## monoclinic HfO2 (space group P21/c), Hg on Hf's site, net spin 1 μB at charge -3 and 0 μB at charge -4, in a metastable form at charge -4
HSE06 results
remark: one charge is never the lowest (negative U); one vibration describes it poorly; the host also self-traps holes; such barriers missed their lab check, and real ones can be far lower
hole capture barrier from Marcus theory (initial charge state -4): 1.57 eV